DFT results

| Formula | Space group | Theory | Result |
|---|---|---|---|
| Ca3Ni4In2 | C2/m | r²SCAN | 3d-projected electron count per Ni site in the occupied bands 9.0; normalized first moment of the occupied Ni 3d projected density of states about EF -1.51 eV; 5s-projected electron count per In site in the occupied bands 1.5; normalized first moment of the occupied In 5s projected density of states about EF -6.07 eV; 5p-projected electron count per In site in the occupied bands 2.9; normalized first moment of the occupied In 5p projected density of states about EF -2.49 eV |
| Tl2PbOsO6 | R-3 | r²SCAN | dE_g/dP -85.9 meV/GPa; computed hydrostatic deformation potential of the gap (dE_g/dlnV) 5.42 eV; computed slope of the minimum direct gap vs. ln(V/V0) 4.41 eV; bulk modulus 63.1 GPa |